MgZrN2 in R-3m; diffusion Monte Carlo on cohesion (with LDA's fixed nodes, against r2SCAN); DMC correction to the cohesive energy 0.08 eV/atom
hexagonal RbMnCl₃ in P6₃/mmc; r2SCAN+U+rVV10; D_calc 3.16 g/cm3; signed distance to the hull of all other phases (positive above) -9 meV per atom; vs experiment: density 3.107 g/cm³ (hexagonal, hexagonal BaTiO3 type, X-ray density)
CoMn₂OsO₆ in P1; r2SCAN+U; magnetization M 0.10 μ_B/atom
Cs₂AuF₅ in C2/m; r²SCAN; magnetization M 0.00 μ_B/atom